Simulation summary

formula  case  theory  binding energy (positive if they attract) (Sn_Hf(0) + H_i(+1) → Sn_Hf–H_i(+1)) [eV]  binding energy (positive if they attract) (Sn_Hf(0) + H_i(-1) → Sn_Hf–H_i(-1)) [eV]  binding energy (positive if they attract) (Sn_Hf(-2) + H_i(-1) → Sn_Hf–H_i(-3)) [eV]
m-hafnium oxide  Sn–H complex (Sn_{Hf}–Hᵢ)  DFT-HSE06  0.06  0.11  -0.13